{"formula": "Ga₄Al₃P₇", "sg": "R3m, no. 160", "case": "-1% isotropic strain within the (0001) plane", "xc": "GFN1-xTB (tight binding)", "strain-induced change in total energy [meV per atom]": 2.150, "direction-averaged in-plane stress σip (positive for tension) [GPa]": -1.593}
{"formula": "K₄ZnP₂", "sg": "R3̄m, no. 166", "case": "+1% (0001) biaxial strain, out-of-plane dimension fixed", "xc": "DFT-PBE", "strain-induced change in total energy [meV per atom]": 0.331, "direction-averaged in-plane stress σip (positive for tension) [GPa]": 0.398}